Simulation summary

Task: estimate the r2SCAN result for tetragonal MgVCo2 (P4/mmm, tetragonal).
Answer: density of electronic states g(E) within roughly 0.4 eV on either side of the Fermi level 0.529 states/eV per atom, spin polarization near the Fermi level 30.23 % and largest on-site spin moment 1.082 μB

Task: estimate the PBEsol result for Ga substituting for Fe in MnFe2Co2Ni7 (P4/mmm) (1 in 8).
Answer: density of electronic states g(E) within roughly 0.4 eV on either side of the Fermi level 0.976 states/eV per atom, spin polarization near the Fermi level -20.41 %, cell spin magnetic moment 59.21 μB and largest on-site spin moment 3.094 μB

Task: estimate the PBEsol result for ZrCuGeAs (P4/nmm).
Answer: density of electronic states g(E) within roughly 0.4 eV on either side of the Fermi level 0.227 states/eV per atom

Task: estimate the PBEsol result for Hf2Sn (I4/mcm).
Answer: density of electronic states g(E) within roughly 0.4 eV on either side of the Fermi level 0.455 states/eV per atom

Q: What does optB88-vdW give for a neutral As interstitial in As10Te3 (R-3m) (52-atom cell)?
A: The density of electronic states g(E) within roughly 0.4 eV on either side of the Fermi level is 0.276 states/eV per atom.

Q: What does PBEsol give for a neutral Ti vacancy in TiMo2Si2C5 (R3m) (40-atom cell)?
A: The density of electronic states g(E) within roughly 0.4 eV on either side of the Fermi level is 0.363 states/eV per atom.

Q: What does SOGGA give for trigonal La3RhAg2In3 (P31m, trigonal)?
A: The density of electronic states g(E) within roughly 0.4 eV on either side of the Fermi level is 0.899 states/eV per atom.

Q: What does r²SCAN+SOC give for Zr2Ta2WC5 (C2/m)?
A: The density of electronic states g(E) within roughly 0.4 eV on either side of the Fermi level is 0.315 states/eV per atom.

Task: estimate the LDA result for the Hf(Au) defect in A15 Ti3Au (1 out of 8).
Answer: density of electronic states g(E) within roughly 0.4 eV on either side of the Fermi level 1.274 states/eV per atom

Task: estimate the optB88-vdW result for monoclinic Sr6AgIn (C2/m, monoclinic).
Answer: density of electronic states g(E) within roughly 0.4 eV on either side of the Fermi level 0.916 states/eV per atom

Task: estimate the r2SCAN result for IrNi3Ge2 (Pmc21).
Answer: density of electronic states g(E) within roughly 0.4 eV on either side of the Fermi level 0.386 states/eV per atom

Q: What does HSE12s give for the Bi(Sn) defect (site 1 of 3) in monoclinic Sn5HgSe6 (C2/m, monoclinic) (1 out of 15)?
A: The density of electronic states g(E) within roughly 0.4 eV on either side of the Fermi level is 0.185 states/eV per atom.